Calculated properties

Formula; Case; Theory; Remark; Result
a-Al2O3 with OH coverage of 7.2 nm⁻²; "Cl atom (bonded to Si; accepting 2 H bonds from O) of intact adsorbed SiH2Cl2, coverage 0.90 per nm²"; HSE06 ΔSCF on r²SCAN+rVV10 geometries; "its lab check passed, but had no case like this; one small patch, and a learned potential made the glass; the surface is metastable, as it has a lower form; a bond of the surface opens"; core-level Cl 2p3/2 binding energy (from the vacuum level of the adsorbate-free surface, calibrated to one measured line) 203.50 eV
O vacancy near the amorphous Al2O3/amorphous InGaZnO4 interface; 0.4 Å into the amorphous Al2O3 from interface 2, total charge 0, reaction: the O vacancy + H2 → 2 H on its cations; RPBE; "one path at one site in one model; the H2 is bound to the site; not checked against measurements"; "energy of the transition state relative to the neutral site alone and H2 in the gas 1.92 eV; energy of the final state relative to the neutral site alone and H2 in the gas 0.83 eV"